{"formula": "Ru(0001) (clean)", "case": "gain peak (mostly the antisymmetric C-H stretch of CH3 bonded to N; the higher in wavenumber of 2 such) in the infrared difference spectrum (after less before, reacting groups only, field normal to the surface, 20 cm-1 line width) of the step Hf(NMe2)4 → Hf(NMe2)3* + NMe2*, A_cell = 1.0 nm²", "xc": "r²SCAN+rVV10", "remark": "such values missed their lab check in r2SCAN+rVV10; the product may have lower forms", "harmonic wavenumber [cm^-1]": 3041}
{"formula": "the aqueous cleavage of the In-N bond of In(OH)2(H2O)-NH2 (a cluster model of InN) by OH⁻", "case": "3 further explicit waters, etchant at 1 mol/L, hydrolysis", "xc": "r²SCAN-D4/SMD//B3LYP-D4", "remark": "this method missed its lab check; the change with temperature is unreliable; the metal has fewer neighbors than in many solids, so may react far more easily than its film; the metal may hold too few waters; ωB97M-V's barriers on metals are below measured ones", "log10 of the per-bond transition state theory rate in s⁻¹ at 80 °C in 1 M etchant": 8.4}
{"formula": "4H-SiC(0001) with single-bilayer steps and hydrogen passivation everywhere but the reaction site", "case": "reaction SiHCl(g) → SiHCl* (addition to dangling bonds; the Si atom bridges the two sites) at two neighbouring atoms of a step's edge (bare C and bare C), lateral cell area of 2.62 nm²", "xc": "HSE06-D3(BJ)//r²SCAN+rVV10", "remark": "not checked against measurements", "ΔE_rxn from the separated reactants to the product [eV]": -3.89}
{"formula": "α-cristobalite SiO2(101) slab terminated by 4.9 single Si–OH groups per nm² of surface", "case": "etch step (*O)2SnF2 + HF(g) → (*O)SnF3···*OH (HF adding across the Sn-O back bond; once the site has reacted with 1 HF; Sn in place of the reacting Si atom; the site also has a dative bond to *OH), 1.63 nm² slab model", "xc": "transition-state theory on r²SCAN+rVV10", "remark": "this method missed its lab check on barriers", "log₁₀ of the surface reaction rate constant k (s⁻¹) from the adsorbed state at 25 °C": 10.0, "log₁₀ of the surface reaction rate constant k (s⁻¹) from the adsorbed state at 250 °C": 11.1, "log₁₀ of the surface reaction rate constant k (s⁻¹) from the adsorbed state at 600 °C": 11.7}
{"formula": "NbAs (niobium monoarsenide)", "sg": "I41md", "case": "freestanding nanowire (growth direction [110], diameter 0.96 nm), 20 atoms per unit cell, composition Nb10As10", "xc": "DFT-r2SCAN", "remark": "partly reconstructed from the ideal cut", "density of states at the Fermi level [states/(eV atom)]": 0.496}
{"formula": "decomposition of *CCHCHCCHC to *CHCCHCHC and *C on N-modified Rh(111) (N adatom coverage 4.0 nm⁻²)", "case": "lateral cell area: 1.01 nm²", "xc": "rev-vdW-DF2", "remark": "the layer rearranges into a higher form than its reference, and a lower one may exist", "breaking C–C bond length in the transition state [Å]": 2.22, "rigid-slab imaginary frequency at the first-order saddle point, given as a positive number [cm^-1]": 224, "Bader charge on the adsorbate in the transition state (net) [e]": -0.61, "ZPE correction to the forward barrier [eV]": -0.06}
{"formula": "amorphous In-Ga-O with In:Ga = 3:1", "case": "Ga atom (bonded to 4 O; to 5 O without the defect; 2.22 Å from the defect) at an O vacancy (charge 0; the missing O was bonded to 2 In and 2 Ga; nearest metals Ga at 1.8 Å, In at 1.9 Å, Ga at 2.2 Å, In at 2.7 Å and Ga at 3.3 Å)", "xc": "LAK on r²SCAN geometries", "remark": "such values missed their lab check; a learned potential made the glass; it may ionize in a larger cell", "⁷¹Ga quadrupole coupling constant (C_Q) [MHz]": 33.8}
{"formula": "Ni(CH2CHCH2)* on Al/Ni-terminated NiAl(110)", "xc": "rev-vdW-DF2", "remark": "this method missed its lab check", "formation energy E_f with respect to solid nickel and gaseous CH4 and H2 [eV]": 3.00}
{"formula": "(-111)-oriented β-ZrF4 surface", "case": "reaction Zr(OCH3)2* + 2 F* → Zr vacancy + ZrF2(OCH3)2(g) at a top Zr atom (originally bonded to 6 F), A = 1.80 nm² per surface cell", "xc": "rev-vdW-DF2//r²SCAN+rVV10", "remark": "not checked against measurements", "ΔE_des of the etch product [eV]": 2.43}
{"formula": "SiH4 adsorbed on Si(100)-(2×1), with one OH and one H on each dimer, and every OH on the same side of the row", "case": "coverage 0.85 per nm², intact", "xc": "ωB97M-V//r²SCAN+rVV10", "remark": "not checked against measurements", "Ead (negative values indicate attraction to the surface) [eV]": -0.32}
{"formula": "Mo(s)", "sg": "Im-3m", "case": "etch reaction Mo(s) + 2 Hhfac(g) → Mo(hfac)2(g) + H2(g)", "xc": "r²SCAN+rVV10", "remark": "another spin state is close in energy", "overall reaction energy, normalized per atom removed [eV]": 1.04}
{"formula": "amorphous Ga-Zn-O with Ga:Zn = 2:1", "case": "O atom (bonded to 1 Ga and 2 Zn; 3.27 Å from the defect) at an O vacancy (charge +2; the missing O was bonded to 1 Ga and 2 Zn; nearest metals Ga at 1.9 Å, Zn at 2.9 Å, Ga at 2.9 Å, Zn at 3.0 Å and Zn at 3.1 Å)", "xc": "DFT-r2SCAN", "remark": "not checked against measurements; a learned potential made the glass; without the cell's charged background, about 0.2 eV higher per unit of positive charge; with the core hole its sign may differ", "O 1s BE shift (initial state only) vs. mean O BE of the defect-free film [eV]": 0.05, "defect-induced initial-state shift in the O 1s binding energy of the same atom [eV]": 0.26}